{"formula": "an isolated pair of neutral P and Ge atoms", "case": "lowest electronic state found", "xc": "scalar-relativistic r2SCAN", "ε_HOMO(R = 0.5 Å) [eV]": -2.05, "ε_HOMO(R = 0.6 Å) [eV]": -1.37, "ε_HOMO(R = 0.7 Å) [eV]": -2.38, "ε_HOMO(R = 0.8 Å) [eV]": -3.03, "ε_HOMO(R = 0.9 Å) [eV]": -3.48, "ε_HOMO(R = 1 Å) [eV]": -3.87}
{"formula": "isolated neutral Pt–Pt atom pair", "case": "energetically lowest electronic state obtained", "xc": "scalar-relativistic r2SCAN", "ε_HOMO(R = 0.45 Å) [eV]": -3.76, "ε_HOMO(R = 0.5 Å) [eV]": -4.89, "ε_HOMO(R = 0.6 Å) [eV]": -5.72, "ε_HOMO(R = 0.7 Å) [eV]": -5.86, "ε_HOMO(R = 0.8 Å) [eV]": -5.56, "ε_HOMO(R = 0.9 Å) [eV]": -5.45}
{"formula": "single gas-phase pair of neutral Si and P atoms", "case": "energetically lowest electronic state obtained", "xc": "scalar-relativistic r2SCAN", "ε_HOMO(R = 0.4 Å) [eV]": -7.29, "ε_HOMO(R = 0.45 Å) [eV]": -5.36, "ε_HOMO(R = 0.5 Å) [eV]": -5.22, "ε_HOMO(R = 0.6 Å) [eV]": -4.83, "ε_HOMO(R = 0.7 Å) [eV]": -4.37, "ε_HOMO(R = 0.8 Å) [eV]": -3.99}
{"formula": "an isolated pair of neutral S and Ar atoms", "case": "lowest electronic state found", "xc": "scalar-relativistic r2SCAN", "ε_HOMO(R = 1.6 Å) [eV]": -5.39, "ε_HOMO(R = 1.8 Å) [eV]": -5.63, "ε_HOMO(R = 2 Å) [eV]": -5.81, "ε_HOMO(R = 2.2 Å) [eV]": -6.00, "ε_HOMO(R = 2.4 Å) [eV]": -5.99, "ε_HOMO(R = 2.6 Å) [eV]": -6.11}